[SCAN+rVV10] tetragonal CoNi5Ga2 (I4/mmm) (remark: doubtful: it includes the strain energy of another functional's geometry): alloy formation enthalpy from the Pm-3m parent compounds Co3Ga and Ni3Ga = 13.07 meV/atom